{"formula": "five-coordinate site of α-AlF3(01-12)", "case": "reaction Al(PEt3)* + 3 F* → Al vacancy + AlF3(PEt3)(g) at a top Al atom (originally bonded to 5 F), 1.92 nm² cell", "xc": "RPBE//r²SCAN+rVV10", "remark": "not checked against measurements", "desorption energy of the volatile etch product [eV]": 2.42}